DFT results

Ti2NbVSi4 (Pmmm), -1.5% biaxial strain in the (010) plane by TPSS -> computed band gap 0.00 eV